Simulation summary

bare W(110) versus amorphous Si3N4 with 4.3 NH2 and 4.3 NH per nm², initial uptake of triethylaluminium after the inhibitor (dimethylamino)trimethylsilane (100 Pa; a full layer wherever it stays), precursor at 10 Pa by transition-state theory on optB88-vdW//r²SCAN+rVV10 (no better than guessing on published processes) (remark: r2SCAN+rVV10 missed its lab check on sticking probabilities; first steps on ideal surfaces, not a film's selectivity; one patch of a glass that a learned potential made; the slab has a lower form; this approach missed its lab check on selectivity; uptake on W(110) is rough) → log10 of the uptake rate ratio of W(110) to Si3N4 at 150 °C -6.5, log10 of the uptake rate ratio of W(110) to Si3N4 at 250 °C -6.3, log10 of the uptake rate ratio of W(110) to Si3N4 at 350 °C -5.6